With DFT (PBEsol), we obtain for a 5-atom Mo cluster on bare monoclinic WO3(001) (lowest form found, unreacted with the surface) (remark: the same calculation in r2SCAN+rVV10 missed its lab check; an atom lies within the surface; may include a change of the surface itself; includes the cost of raising sunken adatoms to the surface; rests on an intact structure that is metastable against reacting with the surface) a reaction energy for cluster(N) → cluster(N−1) + isolated adatom, all adsorbed of -0.77 eV.

Calculations on a 4-atom Mn cluster on bare β-Si3N4(0001) (lowest form found, unreacted with the surface) with rev-vdW-DF2 (remark: the same calculation in r2SCAN+rVV10 missed its lab check; an atom lies within the surface; its magnetic state differs between methods; the surface is metastable, as it has a lower form; the flat form isn't level) yield a reaction energy for cluster(N) → cluster(N−1) + isolated adatom, all adsorbed of -0.59 eV.